{"compound": "amorphous InGaZnO4 (cooled at 3 K/ps)", "system": "In atom (neighbours O at 2.13, 2.15, 2.17, 2.25 and 2.38 Å; H at 1.92 Å; nearest metal Ga at 3.14 Å; 1.92 Å from the defect) at an O vacancy holding two H (charge +2; as one H on metal and a hydroxyl; the missing O was bonded to 3 In and 1 Zn; nearest metals In at 2.1 Å, In at 2.1 Å, In at 2.6 Å, Zn at 2.7 Å and Ga at 3.2 Å)", "method": "HSE06 on r2SCAN geometries", "remark": "such values missed their lab check, which had only other elements; a learned potential made the glass", "C_Q (e²qQ/h) of ¹¹⁵In [MHz]": 191, "η (EFG)": 0.68}
{"compound": "bcc molybdenum", "system": "substitutional Be atom", "method": "PBEsol", "remark": "this method missed its lab check", "isotropic elastic dipole (positive for lattice expansion) [eV]": -8.5}
{"compound": "CrB-type scandium monosilicide", "system": "J ∥ [001] on (010), single crystal, Fuchs-Sondheimer-type diffuse surfaces with p = 0", "method": "r2SCAN + a Boltzmann size-effect model", "remark": "not checked against measurements; its bulk resistivity comes from a calculation that missed its lab check", "film resistivity ρ at t = 5 nm, T = 295 K [μΩ·cm]": 13.2, "film resistivity ρ at t = 10 nm, T = 295 K [μΩ·cm]": 11.0, "film resistivity ρ at t = 20 nm, T = 295 K [μΩ·cm]": 9.82}
{"compound": "SiHOH(a) → OH(a) + SiH(a) on the ruthenium (10-11) surface", "method": "rev-vdW-DF2", "remark": "not checked against measurements", "ΔEr (each adsorbed species calculated separately) [eV]": -0.12}
{"compound": "monoclinic gallium oxide", "system": "complex of N replacing O and a H interstitial, charge +1, spin 1/2, on the O site with 3 Ga at a mean 1.87 Å, about C1 symmetry, nucleus: O with 3 Ga at 1.84 to 1.96 Å, 2.68 Å from the atom with the most spin", "method": "PBEsol on HSE06 geometries", "remark": "this charge is never the stable one", "Fermi contact hyperfine coupling a_iso of ¹⁷O [MHz]": -18.3, "b(¹⁷O) in A∥ = a + 2b [MHz]": -13.6, "CQ(¹⁷O) [MHz]": 5.04, "site spin magnetisation (Voronoi-cell integration) [electrons]": 0.083}
{"compound": "GeSi3", "space_group": "P-4m2", "system": "Sb on Ge's site, an ordered alloy", "method": "DD-RSH-CAM + a hydrogenic model with r2SCAN's band mass", "remark": "this method missed its lab check", "(+/0) level relative to the valence band maximum [eV]": 0.87, "donor ionization energy (+/0) [eV]": 0.03}
{"compound": "N vacancy near the interface of Si3N4 on the polar faces of Al0.25Ga0.75N", "system": "depth 2.3 Å in a-Si3N4 from interface 2 with the N face (000-1) of Al0.25Ga0.75N, site with 3 Si neighbours", "method": "HSE06", "remark": "one site in one model; the defect moves or rebonds away from this site", "net spin magnetic moment in charge state -2 [Bohr magnetons]": 1, "smallest Si-Si interatomic distance across the vacant site (charge state -2) [angstrom]": 2.70, "Hirshfeld spin on the main spin-bearing atom, Si, q = -2 [Bohr magnetons]": 0.41}
{"compound": "Ir(CH2CHCH2)(CO)3/H2O thermal ALD process for Ir on Ir(211)", "system": "doses: 10 Pa for 2 s then 100 Pa for 10 s, with 5 s purges", "method": "a mean-field microkinetic model on optB88-vdW//rev-vdW-DF2 (worse than guessing on published processes)", "remark": "this model missed its lab check; every site acts as a step edge in the model; the precursor already loosens a ligand as it lands; the model has no sink for the precursor's carbon, so any that stays limits growth; unlimited, CVD-like growth from an endless supply of gas, with solid C favoured", "net areal density of Ir atoms added per cycle at 300 °C [atoms/nm²]": 91, "net areal density of Ir atoms added per cycle at 400 °C [atoms/nm²]": 280}
{"compound": "CuAl2", "space_group": "I4/mcm", "system": "Zn on Al's site", "method": "PBEsol on r2SCAN geometries", "remark": "not checked against measurements", "Zn impurity formation energy, referenced to bulk Zn and bulk Al [eV]": 0.36}
{"compound": "In-Ga-Zn oxide (amorphous, 1:1:4 metal atomic ratio)", "system": "Ga atom (with a share of the trapped electrons; neighbours O at 1.81, 1.87 and 1.88 Å; nearest metal Ga at 2.71 Å; 1.64 Å from the defect) at an O vacancy (charge 0; the missing O was bonded to 2 Ga and 1 Zn; nearest metals Ga at 1.4 Å, Ga at 1.6 Å, Zn at 1.7 Å, Ga at 3.1 Å and Ga at 3.5 Å)", "method": "LAK on r2SCAN geometries", "remark": "such values missed their lab check; a learned potential made the glass; the sign means little, as η is near 1", "NQCC C_Q for Ga-71 [MHz]": -9.0, "η (EFG)": 0.84}
{"compound": "cubic indium oxide", "system": "O self-interstitial, charge +1, C1 symmetry, atom: the defect's O, with 1 O and 2 In as neighbours", "method": "r2SCAN", "highest single-atom vibrational wavenumber with all other atoms frozen [cm^-1]": 758, "single-atom vibrational frequency along the axis of intermediate stiffness with all other atoms frozen [cm^-1]": 420, "Einstein wavenumber along the softest principal axis (all other atoms fixed) [cm^-1]": 202}
{"compound": "[Mg(OH)(H2O)5]⁺ dissolved in water", "system": "octahedral structure, 2S + 1 = 1", "method": "ωB97M-V/SMD//B3LYP-D4 with no outer waters", "IAO charge on Mg [e]": 1.65, "mean IAO partial charge on the H₂O ligands [e]": 0.05, "hydroxide ligand IAO charge [e]": -0.90, "charge of the most positive hydrogen atom in the intrinsic atomic orbital basis [e]": 0.431}